| Formula | Space group | System | Method | Remark | Result |
|---|---|---|---|---|---|
| Al₂Fe₃Mn | Cmmm | at 4 GPa | PBEsol | - | magnetization M 0.26 μB per atom |
| ScPtAuCu | Pmmm | +2.25% biaxial strain in the (001) plane, other dimensions held | HSE06 | - | calculated band gap E_g 0.00 eV |
| AsGa₃In₂P₄ | Cm | -2% uniaxial strain along [100] | HSE06 | - | volume 22.6 Å³/atom |
| CsCuF₆ | R3̄ | +1.5% biaxial strain in the (10-10) plane, other dimensions held | HSE06 | - | calculated band gap E_g 2.88 eV |
| AgGeZr | P4/nmm | - | PBEsol | - | reflectance R at λ = 589 nm 47.51 %; index of refraction at 589 nm 3.528; optical constant k at λ = 589 nm 2.526; index of refraction at 193 nm 1.553; optical constant k at λ = 193 nm 2.383 |
| Mg2Sc2Ti | I4/mmm | - | PBEsol | - | volume 21.4 Å³/atom |
| Se₂TeTi | Pm | +3.6% uniaxial strain along [100] | LDA | doubtful: the average over energy may be far from the value at the Fermi level itself, and can even change the other way | mean density of states in a window of roughly ±0.2 eV centred on E_F 0.231 states/eV per atom |
| Sc3Co4Zn | R-3m | - | PET-OMat-S (machine-learned potential) | - | ΔE_f -0.27 eV per atom |
| Ag₅AuLa₄ | Amm2 | - | HISS | - | volume 26.9 Å³/atom |
| BeOsSi | I4mm | - | HSE06 | - | calculated minimum direct band gap 2.408 eV; hole effective mass (harmonic mean over directions) 0.293 m0 |
| Ag₂AlInSc₄ | R3̄m | - | HSE06 | doubtful: it includes the strain energy of another functional's geometry | ΔE_f -0.43 eV per atom |
| Rb₃Se₃TaTe | Cmc2₁ | - | HSE06 | - | calculated band gap E_g 2.71 eV |